Calculated properties

| Crystal | Case | Method | Remark | Result |
|---|---|---|---|---|
| OH-terminated amorphous HfO2 (6.7 OH nm⁻²) | MoF6 adsorbed, 1.19 nm² cell, gas at 10 Pa | transition-state theory on rev-vdW-DF2//r²SCAN+rVV10 | not checked against measurements; includes a rearrangement of the surface; one patch of a glass that a learned potential made | log10 θeq of the intact molecule at 250 °C, neglecting reactions 0.0 |
| InGaZnO4 (amorphous, quench rate = 3 K/ps) | Zn atom (bonded to 4 O at 1.90 to 2.10 Å), defect-free, quenched sample 3 | LAK on r²SCAN geometries | such values missed their lab check; a learned potential made the glass | ⁶⁷Zn C_Q 25.5 MHz |